DFT results

## BaPdAuIn (R3m)
r2SCAN meta-GGA results
interband ε2 (0.5 eV): 61
interband ε2 (0.75 eV): 24
interband ε2 (1 eV): 19
interband ε2 (1.25 eV): 17
interband ε2 (1.5 eV): 9.8
interband ε2 (2 eV): 6.4

## KAu(IO3)4 (P1, No. 1)
r2SCAN meta-GGA results
volume: 17 Å³/atom

## lanthanum cobalt boride (La5Co2B6) (R-3m, No. 166)
r2SCAN meta-GGA results
formation energy: -0.4 eV/atom

## Mg3Rh4Zn (R-3m)
r2SCAN meta-GGA results
elastic constant (C11): 246 GPa
elastic constant (C12): 96.8 GPa
elastic constant (C13): 84.2 GPa
elastic constant (C33): 259 GPa
elastic constant (C44): 61.6 GPa
elastic constant (C14): -16.8 GPa